Calculated properties

1. the aqueous cleavage of the Si-Si bond of Si(SiH3)(OH)2-SiH3 (a cluster model of silicon) by HF with H3O⁺, 3 further explicit waters, etchant at 1 mol/L, its parts already together, associative path: ωB97M-V/C-PCM//B3LYP-D4 (remark: this method missed its lab check) Gibbs free energy of the reactant complex relative to the separated reactants at 25 °C 25.1 kJ mol⁻¹, Gibbs free energy of the first transition state (Si-F bond formation and H transfer) relative to the separated reactants at 25 °C 91.1 kJ mol⁻¹, Gibbs free energy of the intermediate (adduct) relative to the separated reactants at 25 °C 80.3 kJ mol⁻¹, G_rel of TS2 (Si–Si scission + 2 H transfers, 25 °C, zero at isolated reactants) 113.0 kJ mol⁻¹, Gibbs free energy of the product complex relative to the separated reactants at 25 °C -109.8 kJ mol⁻¹
2. Ga-O bond-breaking step in the aqueous H3PO4 etching of In, Ga, Zn or Sn oxide (e.g. IGZO or ITO, modeled by the Ga(OH)2(H2O)-OIn(OH)2(H2O) cluster), with 3 extra explicit water molecules and 1 M etchant, route where the new group first attaches to the metal: LC-ωPBE-D3(BJ)/SMD//B3LYP-D4 (remark: this method missed its lab check; includes the metal's uptake of water; the metal may hold too few waters; forms with a further bridge, which can be much lower, were left out) Gibbs free energy of the reactant complex relative to the separated reactants at 25 °C -60.5 kJ mol⁻¹, Gibbs free energy of the first transition state (Ga-O bond formation and H transfer) relative to the separated reactants at 25 °C -42.9 kJ mol⁻¹, intermediate free energy referenced to the free reactants (bond not yet broken, entering group other than water bonded to the metal, 25 °C) -80.8 kJ mol⁻¹, Gibbs energy at 25 °C of the second transition state, where the gallium–oxygen bond breaks, referenced to infinitely separated reactants -30.7 kJ mol⁻¹, Gibbs free energy of the product complex relative to the separated reactants at 25 °C -65.4 kJ mol⁻¹
3. aqueous cleavage of the Si-O bond of Si(OH)2-O in the ring Si(OH)2O(Si(OH)2O) (a cluster model of strained SiO2) by acid hydrolysis with H3O⁺, 3 extra explicit H2O, [etchant] = 1 M, associative pathway: ωB97M-V/C-PCM//B3LYP-D4 (remark: this method missed its lab check; probably too high, as the hydronium must stay beside the bond) Gibbs free energy of the reactant complex relative to the separated reactants at 25 °C 38.3 kJ mol⁻¹, ΔG‡(TS1) vs. separated reactants (Si–O formation, 25 °C) 40.9 kJ mol⁻¹, Gibbs free energy of the intermediate (adduct) relative to the separated reactants at 25 °C 47.2 kJ mol⁻¹, Gibbs free energy of the product complex relative to the separated reactants at 25 °C -55.7 kJ mol⁻¹
4. aqueous etch step in which water breaks the Si-O bond of the Ti-silicate cluster Si(OH)3-OTi(OH)3 with the aid of H3PO4, 3 extra explicit H2O, [etchant] = 1 M, associative pathway: r2SCAN-D4/SMD//B3LYP-D4 (remark: this method missed its lab check; includes the metal's uptake of water; the metal may hold too few waters; forms with a further bridge, which can be much lower, were left out) Gibbs free energy of the reactant complex relative to the separated reactants at 25 °C 1.9 kJ mol⁻¹, ΔG(INT1, adduct) at 25 °C relative to separated reactants 47.1 kJ mol⁻¹, Gibbs free energy change from the isolated reactants to the second transition state (hydrogen transfer) at 25 °C 69.0 kJ mol⁻¹, free energy of intermediate 2 (an adduct) with respect to the isolated reactants at 25 °C 69.3 kJ mol⁻¹, Gibbs free energy change from the isolated reactants to the third transition state (coupled Si-O cleavage and H transfer) at 25 °C 69.3 kJ mol⁻¹, Gibbs free energy of the product complex relative to the separated reactants at 25 °C 15.3 kJ mol⁻¹
5. acid hydrolysis of the Si–O bond in the SiO2 cluster model Si(OSiH3)(OH)2-OSiH3 by aqueous H3O⁺, 3 extra explicit H2O, [etchant] = 1 M, associative pathway: ωB97M-V/SMD//B3LYP-D4 (remark: this method missed its lab check; probably too high, as the hydronium must stay beside the bond) Gibbs free energy of the reactant complex relative to the separated reactants at 25 °C 32.4 kJ mol⁻¹, ΔG‡(TS1) vs. separated reactants (Si–O formation, 25 °C) 81.6 kJ mol⁻¹, ΔG(INT1, adduct) at 25 °C relative to separated reactants 81.1 kJ mol⁻¹, Gibbs free energy change from the isolated reactants to the second transition state (hydrogen transfer) at 25 °C 86.8 kJ mol⁻¹, free energy of intermediate 2 (an adduct) with respect to the isolated reactants at 25 °C 77.7 kJ mol⁻¹, Gibbs free energy change from the isolated reactants to the third transition state (coupled Si-O cleavage and H transfer) at 25 °C 85.9 kJ mol⁻¹
6. cleavage of the Ga–As bond by aqueous OH⁻ in the GaCl2(H2O)-AsH2 cluster model of GaAs, hydrolytic pathway, 1 M etchant, 3 added explicit waters: ωB97M-V/SMD//B3LYP-D4 (remark: this method missed its lab check; includes the metal's uptake of water; the metal may hold too few waters) Gibbs free energy of the reactant complex relative to the separated reactants at 25 °C -61.7 kJ mol⁻¹, Gibbs energy of the first transition state relative to the separated reactants (Ga-As breaks, 25 °C) 45.8 kJ/mol, Gibbs energy of the intermediate relative to the separated reactants (with the bond broken and no new group other than water on the metal, 25 °C) 22.2 kJ/mol, Gibbs free energy of the product complex relative to the separated reactants at 25 °C -59.7 kJ mol⁻¹
7. aqueous Ti–N bond cleavage by H2O in Ti(OH)3-NHTi(OH)3 (oxidized Ti nitride surface cluster), +3 explicit H2O, pure H2O, hydrolysis: r2SCAN-D4/SMD//B3LYP-D4 (remark: this method missed its lab check; includes the metal's uptake of water; the metal may hold too few waters; forms with a further bridge, which can be much lower, were left out) Gibbs free energy of the reactant complex relative to the separated reactants at 25 °C -24.7 kJ mol⁻¹, relative Gibbs free energy of the Ti–N cleavage TS at 25 °C (separated reactants = 0) -7.7 kJ mol⁻¹, Gibbs free energy of the product complex relative to the separated reactants at 25 °C -62.8 kJ mol⁻¹
8. Si–N bond cleavage in Si(NH2)2F-NH2 (silicon nitride cluster model) via acid hydrolysis with aqueous H3O⁺, 3 extra explicit H2O, [etchant] = 1 M, associative pathway: r2SCAN-D4/SMD//B3LYP-D4 (remark: this method missed its lab check) Gibbs free energy of the reactant complex relative to the separated reactants at 25 °C -8.6 kJ mol⁻¹, ΔG‡(TS1) vs. separated reactants (Si–O formation, 25 °C) 3.4 kJ mol⁻¹, ΔG(INT1, adduct) at 25 °C relative to separated reactants -30.4 kJ mol⁻¹, free energy of intermediate 2 (an adduct) with respect to the isolated reactants at 25 °C -30.3 kJ mol⁻¹, ΔG(separated reactants → adduct IM3) at 25 °C -27.5 kJ mol⁻¹, ΔG of adduct intermediate IM4 with respect to the separate reactants at 25 °C -89.3 kJ mol⁻¹
9. aqueous reaction between HF and Si(OH)3-CH2SiH3 (a cluster analogue of SiC or SiCO) that breaks the Si–C linkage, no further explicit waters, etchant at 1 mol/L, associative path: PBE0-D3(BJ)/SMD//B3LYP-D4 (remark: this method missed its lab check) Gibbs free energy of the reactant complex relative to the separated reactants at 25 °C 1.2 kJ mol⁻¹, Gibbs free energy of the first transition state (Si-F bond formation and H transfer) relative to the separated reactants at 25 °C 100.1 kJ mol⁻¹, Gibbs free energy of the intermediate (adduct) relative to the separated reactants at 25 °C 55.6 kJ mol⁻¹, relative free energy of TS2 at 25 °C (Si-C cleavage and H transfer, separated reactants taken as zero) 151.3 kJ mol⁻¹, Gibbs free energy of the product complex relative to the separated reactants at 25 °C -96.1 kJ mol⁻¹
10. cleavage of the In–Sb bond by aqueous OH⁻ in the InCl2(H2O)-SbH2 cluster model of InSb, hydrolytic pathway, 1 M etchant, 3 added explicit waters: ωB97M-V/SMD//B3LYP-D4 (remark: this method missed its lab check; includes the metal's uptake of water; the metal may hold too few waters) Gibbs free energy of the reactant complex relative to the separated reactants at 25 °C -36.7 kJ mol⁻¹, Gibbs energy of the intermediate relative to the separated reactants (with the bond broken and no new group other than water on the metal, 25 °C) 65.3 kJ/mol, Gibbs free energy change from the isolated reactants to the second transition state (hydrogen transfer) at 25 °C 84.9 kJ mol⁻¹, Gibbs free energy of the product complex relative to the separated reactants at 25 °C 14.3 kJ mol⁻¹
11. the aqueous cleavage of the In-P bond of In(OH)2(H2O)-PH2 (a cluster model of InP) by HBr, 3 further explicit waters, etchant at 1 mol/L, its parts already together, a path on which the metal first binds the new group: ωB97M-V/SMD//B3LYP-D4 (remark: this method missed its lab check; includes the metal's uptake of water; the metal may hold too few waters) Gibbs free energy of the reactant complex relative to the separated reactants at 25 °C -56.1 kJ mol⁻¹, ΔG‡(TS1) vs. separated reactants (In–Br formation, 25 °C) -36.9 kJ mol⁻¹, intermediate free energy referenced to the free reactants (bond not yet broken, entering group other than water bonded to the metal, 25 °C) -64.0 kJ mol⁻¹, Gibbs energy of the second transition state relative to the separated reactants (In-O forms, In-P breaks and H transfer, 25 °C) 56.5 kJ/mol, Gibbs free energy of the product complex relative to the separated reactants at 25 °C -40.2 kJ mol⁻¹
12. the aqueous oxidation of the Si-Si bond of Si(OH)3-SiH3 (a cluster model of silicon) by Br2, 3 further explicit waters, etchant at 1 mol/L, one-step oxidation: ωB97M-V/SMD//B3LYP-D4 (remark: this method missed its lab check; a structure keeps a stray imaginary mode) Gibbs free energy of the reactant complex relative to the separated reactants at 25 °C 25.3 kJ mol⁻¹
13. the aqueous oxidation of the Ge-Si bond of GeH2(SiH3)-SiH3 (a cluster model of SiGe) by HO2⁻, 1 further explicit water, etchant at 1 mol/L, multistep oxidation: DLPNO-CCSD(T)/CBS//B3LYP-D4 plus ωB97M-V/SMD solvation (remark: this method missed its lab check; with so few waters the separated reactants lie too high, so the etchant seems too reactive) Gibbs free energy of the reactant complex relative to the separated reactants at 25 °C 27.2 kJ mol⁻¹, ΔG‡(TS1) vs. separated reactants (Si–O formation, 25 °C) 32.0 kJ mol⁻¹, free energy of the intermediate before bond cleavage with respect to the isolated reactants at 25 °C -1.7 kJ mol⁻¹, Gibbs energy of the second transition state relative to the separated reactants (Ge-O forms, Ge-Si breaks and O-O breaks, 25 °C) 21.2 kJ/mol, Gibbs free energy of the product complex relative to the separated reactants at 25 °C -422.6 kJ mol⁻¹
14. rupture of the Si–Si bond in SiH(SiH3)(OH)-SiH3 (a cluster representing silicon) by hydrolysis in aqueous medium with H3PO4 as promoter, 3 extra explicit H2O, [etchant] = 1 M, associative pathway: LC-ωPBE-D3(BJ)/SMD//B3LYP-D4 (remark: this method missed its lab check) Gibbs free energy of the reactant complex relative to the separated reactants at 25 °C 13.0 kJ mol⁻¹, Gibbs free energy of the first transition state (Si-O bond formation and H transfer) relative to the separated reactants at 25 °C 93.1 kJ mol⁻¹, Gibbs free energy of the intermediate (adduct) relative to the separated reactants at 25 °C 93.2 kJ mol⁻¹, G_rel of TS2 (Si–Si scission + 2 H transfers, 25 °C, zero at isolated reactants) 115.6 kJ mol⁻¹, Gibbs free energy of the product complex relative to the separated reactants at 25 °C -60.2 kJ mol⁻¹
15. the aqueous oxidation of the Si-H bond of Si(OSiH3)3-H (a cluster model of silicon's native oxide) by H2O2, 3 further explicit waters, etchant at 1 mol/L, multistep oxidation: ωB97M-V/C-PCM//B3LYP-D4 (remark: this method missed its lab check) Gibbs free energy of the reactant complex relative to the separated reactants at 25 °C 36.5 kJ mol⁻¹, Gibbs free energy of the intermediate (adduct) relative to the separated reactants at 25 °C 94.7 kJ mol⁻¹, ΔG(25 °C) for separated reactants → TS2 (Si–H and O–O cleavage with H–O formation and H transfer) 134.0 kJ mol⁻¹, Gibbs free energy of the product complex relative to the separated reactants at 25 °C -422.4 kJ mol⁻¹
16. hydrolytic scission of the Si–N linkage of Si(OH)3-N(SiH3)2, a molecular model of silicon nitride, facilitated by 1,2-diaminoethane in aqueous medium, 3 extra explicit H2O, [etchant] = 1 M, associative pathway: PBE0-D3(BJ)/SMD//B3LYP-D4 (remark: this method missed its lab check) Gibbs free energy of the reactant complex relative to the separated reactants at 25 °C -4.5 kJ mol⁻¹, Gibbs free energy of the first transition state (Si-O bond formation and H transfer) relative to the separated reactants at 25 °C 55.6 kJ mol⁻¹, ΔG(INT1, adduct) at 25 °C relative to separated reactants 35.1 kJ mol⁻¹, Gibbs free energy change from the isolated reactants to the second transition state (hydrogen transfer) at 25 °C 59.3 kJ mol⁻¹, free energy of intermediate 2 (an adduct) with respect to the isolated reactants at 25 °C 55.6 kJ mol⁻¹, Gibbs free energy of the product complex relative to the separated reactants at 25 °C -29.2 kJ mol⁻¹